Relaxed structures from a DFT study of atomic H adsorbed on Rh(111) precovered with 13.9 F per nm²

They can include metastable forms and reference structures, such as a clean host or a free molecule. Learned potentials proposed many of the starting structures, and made any amorphous part.

A slab (F14HRh64), relaxed in rev-vdW-DF2 with the first 32 atoms held:
79
Lattice="10.7803 0 0 -5.3901 9.336 0 0 0 22.5" pbc="T T F"
Rh 0 1.556 6
Rh 2.695 1.556 6
Rh 5.39 1.556 6
Rh 8.085 1.556 6
Rh -1.347 3.89 6
Rh 1.347 3.89 6
Rh 4.043 3.89 6
Rh 6.738 3.89 6
Rh -2.695 6.224 6
Rh 0 6.224 6
Rh 2.695 6.224 6
Rh 5.39 6.224 6
Rh -4.043 8.558 6
Rh -1.348 8.558 6
Rh 1.348 8.558 6
Rh 4.043 8.558 6
Rh 1.347 0.778 8.2
Rh 4.043 0.778 8.2
Rh 6.738 0.778 8.2
Rh 9.433 0.778 8.2
Rh 0 3.112 8.2
Rh 2.695 3.112 8.2
Rh 5.39 3.112 8.2
Rh 8.085 3.112 8.2
Rh -1.347 5.446 8.2
Rh 1.347 5.446 8.2
Rh 4.043 5.446 8.2
Rh 6.738 5.446 8.2
Rh -2.695 7.78 8.2
Rh 0 7.78 8.2
Rh 2.695 7.78 8.2
Rh 5.39 7.78 8.2
Rh 2.68 0.038 10.347
Rh 5.355 0.021 10.415
Rh 8.037 0.023 10.402
Rh 10.727 0.022 10.414
Rh 4 2.333 10.359
Rh 6.691 2.332 10.362
Rh 1.299 2.357 10.408
Rh 9.377 2.362 10.403
Rh -0.053 4.701 10.402
Rh 2.649 4.702 10.402
Rh 5.344 4.675 10.363
Rh 8.033 4.698 10.387
Rh -1.375 7.043 10.36
Rh 1.307 7.032 10.412
Rh 3.998 7.027 10.435
Rh 6.699 7.033 10.386
Rh 1.372 3.889 12.545
Rh 4.051 3.881 12.485
Rh 6.722 3.916 12.495
Rh -2.735 6.221 12.501
Rh -1.359 8.511 12.549
Rh -4.008 8.572 12.514
Rh 2.722 1.538 12.574
Rh 0.01 1.554 12.567
Rh 5.407 1.579 12.571
Rh 8.087 1.558 12.55
Rh -1.368 3.91 12.551
Rh -0.002 6.214 12.555
Rh 2.756 6.179 12.612
Rh 5.422 6.15 12.572
Rh 1.367 8.546 12.572
Rh 4.079 8.521 12.616
H 5.54 7.759 13.426
F 4.573 0.45 14.131
F 7.278 0.478 14.141
F 0.558 2.792 14.132
F 3.306 2.867 14.132
F 5.931 2.948 14.13
F 8.545 2.892 14.128
F -0.837 5.121 14.142
F 0.519 7.448 14.138
F 1.88 0.356 14.16
F 9.943 0.517 14.172
F 1.952 5.111 14.168
F -2.35 7.281 14.171
F 3.243 7.425 14.203
F 5.483 5.715 14.451
